Calculated properties

the tetragonal MgF2 (110)/orthorhombic BaMgF4 (010) interface was studied in r2SCAN+rVV10 with HSE06 band edges, where its barrier height for holes going from MgF2 to BaMgF4 equals 0.466 eV and its barrier height for electrons going from BaMgF4 to MgF2 equals 0.633 eV.
Within r2SCAN+rVV10 with HSE06 band edges, the 2H-AgAlO2 (11-20)/rhombohedral RbSmSe2 (10-14) interface (remark: 4f levels left out) is found to have a barrier height for holes going from AgAlO2 to RbSmSe2 of -1.45 eV and a barrier height for electrons going from RbSmSe2 to AgAlO2 of -1.09 eV.
the cubic InP (100)/tetragonal BaCu2O2 (001) interface was studied in r2SCAN+rVV10 with HSE06 band edges, where its barrier height for holes going from InP to BaCu2O2 equals 0.975 eV and its barrier height for electrons going from BaCu2O2 to InP equals -0.227 eV.
Within r2SCAN+rVV10 with HSE06 band edges, the rhombohedral CuRhO2 (01-12)/defect chalcopyrite ZnIn2Te4 (100) interface is found to have a barrier height for holes going from CuRhO2 to ZnIn2Te4 of -0.297 eV and a barrier height for electrons going from ZnIn2Te4 to CuRhO2 of 0.548 eV.
the rock-salt LiF (100)/cubic BAs (110) interface was studied in r2SCAN+rVV10 with HSE06 band edges, where its barrier height for holes going from LiF to BAs equals -4.17 eV and its barrier height for electrons going from BAs to LiF equals 5.93 eV.
Within r2SCAN+rVV10 with HSE06 band edges, the tetragonal MnF2 (100)/orthorhombic BaTiO3 (010) interface is found to have a barrier height for holes going from MnF2 to BaTiO3 of 0.314 eV and a barrier height for electrons going from BaTiO3 to MnF2 of 1.62 eV.
Within r2SCAN+rVV10 with HSE06 band edges, the tetragonal ZnF2 (100)/cubic CaO (100) interface is found to have a barrier height for holes going from ZnF2 to CaO of -4.41 eV and a barrier height for electrons going from CaO to ZnF2 of -3.57 eV.
the orthorhombic MoO3 (100)/cubic ZnGa2O4 (100) interface was studied in r2SCAN+rVV10 with HSE06 band edges, where its barrier height for holes going from MoO3 to ZnGa2O4 equals -0.163 eV and its barrier height for electrons going from ZnGa2O4 to MoO3 equals -1.38 eV.
Within r2SCAN+rVV10 with HSE06 band edges, the orthorhombic AgCuS (010)/tetragonal BiOBr (001) interface is found to have a barrier height for holes going from AgCuS to BiOBr of 1.76 eV and a barrier height for electrons going from BiOBr to AgCuS of 0.0957 eV.
Within r2SCAN+rVV10 with HSE06 band edges, the cubic Na2S (111)/rhombohedral Al2O3 (01-12) interface, coincidence cell 2 is found to have a barrier height for holes going from Na2S to Al2O3 of 1.98 eV and a barrier height for electrons going from Al2O3 to Na2S of -2.63 eV.
the hexagonal Si3N4 (0001)/cubic Xe (111) interface, coincidence cell 2 was studied in r2SCAN+rVV10 with HSE06 band edges, where its barrier height for holes going from Si3N4 to Xe equals 2.34 eV and its barrier height for electrons going from Xe to Si3N4 equals 1.16 eV.
Within r2SCAN+rVV10 with HSE06 band edges, the tetragonal LaOBr (001)/tetragonal BaCu2O2 (001) interface is found to have a barrier height for holes going from LaOBr to BaCu2O2 of -3.17 eV and a barrier height for electrons going from BaCu2O2 to LaOBr of -0.730 eV.
Ia-3 Sc2O3(100) on P42/nmc HfO2(001), fit 2 was studied in r2SCAN+rVV10 with HSE06 band edges, where its barrier height for holes going from Sc2O3 to HfO2 equals 0.710 eV and its barrier height for electrons going from HfO2 to Sc2O3 equals 0.0911 eV.
Within r2SCAN+rVV10 with HSE06 band edges, the cubic CaTe (100)/cubic Ge (100) interface is found to have a barrier height for holes going from CaTe to Ge of -1.27 eV and a barrier height for electrons going from Ge to CaTe of 0.0825 eV.
Pbam PbZrO3(001) on F-43m GaAs(100), fit 2 was studied in r2SCAN+rVV10 with HSE06 band edges, where its barrier height for holes going from PbZrO3 to GaAs equals -1.98 eV and its barrier height for electrons going from GaAs to PbZrO3 equals 0.251 eV.
Within r2SCAN+rVV10 with HSE06 band edges, Fm-3m SrS(100) on P42/mnm MgF2(100) is found to have a barrier height for holes going from SrS to MgF2 of 5.73 eV and a barrier height for electrons going from MgF2 to SrS of -0.485 eV.
the orthorhombic Ag2SeO4 (011)/cubic PtP2 (110) interface was studied in r2SCAN+rVV10 with HSE06 band edges, where its barrier height for holes going from Ag2SeO4 to PtP2 equals -1.02 eV and its barrier height for electrons going from PtP2 to Ag2SeO4 equals -0.747 eV.
the rhombohedral RbHoO2 (10-14)/SiC (110) [F-43m] interface was studied in r2SCAN+rVV10 with HSE06 band edges (remark: 4f levels left out), where its barrier height for holes going from RbHoO2 to SiC equals -1.41 eV and its barrier height for electrons going from SiC to RbHoO2 equals 1.43 eV.
Within r2SCAN+rVV10 with HSE06 band edges, the rhombohedral TlBiS2 (10-14)/cubic RbAu (110) interface is found to have a barrier height for holes going from TlBiS2 to RbAu of -0.553 eV and a barrier height for electrons going from RbAu to TlBiS2 of -0.337 eV.
the trigonal Pr2O2Se (0001)/InSe (0001) [P-6m2] interface was studied in r2SCAN+rVV10 with HSE06 band edges (remark: 4f levels left out), where its barrier height for holes going from Pr2O2Se to InSe equals 0.988 eV and its barrier height for electrons going from InSe to Pr2O2Se equals 2.89 eV.
Within r2SCAN+rVV10 with HSE06 band edges, R-3m RbHoS2(11-20) on Pm-3m SrTiO3(100) (remark: 4f levels left out) is found to have a barrier height for holes going from RbHoS2 to SrTiO3 of 1.56 eV and a barrier height for electrons going from SrTiO3 to RbHoS2 of 1.38 eV.
Within r2SCAN+rVV10 with HSE06 band edges, the rhombohedral RbTmO2 (0001)/cubic KBr (110) interface (remark: 4f levels left out) is found to have a barrier height for holes going from RbTmO2 to KBr of 3.82 eV and a barrier height for electrons going from KBr to RbTmO2 of 3.42 eV.
Within r2SCAN+rVV10 with HSE06 band edges, C2/c LuNbO4(22-1) on R-3m Cs2O(0001), fit 2 is found to have a barrier height for holes going from LuNbO4 to Cs2O of -4.20 eV and a barrier height for electrons going from Cs2O to LuNbO4 of -1.26 eV.
Within r2SCAN+rVV10 with HSE06 band edges, P4/nmm CaHBr(001) on F-43m BP(110) is found to have a barrier height for holes going from CaHBr to BP of -1.39 eV and a barrier height for electrons going from BP to CaHBr of 1.82 eV.